Computed values

Within LDA, trigonal H2 Ni1 O2 [P-3m1, trigonal] (initial structure: P-3m1) is found to have a net magnetic moment μ of 0.4 μB per atom.
Within WC, CoNiIn2 [P4/mmm] (+1% biaxial strain in the (100) plane) is found to have a net magnetic moment μ of 0.1 μB per atom.
rhombohedral Gd4 Ir9 Si5 [R-3m, rhombohedral] was studied in PBE+U, where its net magnetic moment μ equals 1.6 μB per atom.
Ti4Ni7Ge6 [Im-3m] was studied in PBE, where its net magnetic moment μ equals 0.1 μB per atom.
rhombohedral Co1 Ru1 [R-3m, rhombohedral] was studied in PBE (remark: not the ground state), where its net magnetic moment μ equals 0.6 μB per atom.
V2WMoS8 [P-6m2] (+1.5% biaxial strain in the (0001) plane) was studied in RPBE, where its net magnetic moment μ equals 0.1 μB per atom.
Within r²SCAN, cubic Co1 Ni6 Pt1 [Fm-3m, cubic] is found to have a net magnetic moment μ of 0.8 μB per atom.
monoclinic Cr1 Fe1 Ge1 Si1 [P21, monoclinic] was studied in r²SCAN, where its net magnetic moment μ equals 0.9 μB per atom.
orthorhombic manganous sulfide [Cmc21, orthorhombic] was studied in TASK, where its net magnetic moment μ equals 0.0 μB per atom.
trigonal cobaltous chloride [P-3m1, trigonal] was studied in r²SCAN+rVV10, where its net magnetic moment μ equals 1.0 μB per atom.
rhombohedral CeC3O6H3 [R3m, rhombohedral] (under biaxial strain of +1% in the (0001) plane) was studied in r²SCAN, where its net magnetic moment μ equals 0.1 μB per atom.
RbScCuN2 [P-4m2] was studied in PW91, where its net magnetic moment μ equals 0.0 μB per atom.
Within PBE, CoPd2Au2Cu [Pm] is found to have a net magnetic moment μ of 0.4 μB per atom.
Within r²SCAN, AgCu2FeF7 [C2/c] is found to have a net magnetic moment μ of 0.0 μB per atom.
Within PBE, orthorhombic Fe2 Mn1 Ni5 [Pmmm, orthorhombic] is found to have a net magnetic moment μ of 1.5 μB per atom.
Within PBEsol, Fe2Co5Pt3 [P3m1] is found to have a net magnetic moment μ of 1.4 μB per atom.